At the PBE level, trigonal In6PAs3Sb2 (#156) shows a lattice constant a of 4.064 Å, a lattice constant c of 21.05 Å, a density of 6.551 g/cm³, a mean distance to the nearest neighbour of 2.862 Å, a shortest distance from Sb to its first shell of neighbours of 3.108 Å and a longest distance from Sb to its first shell of neighbours of 3.143 Å.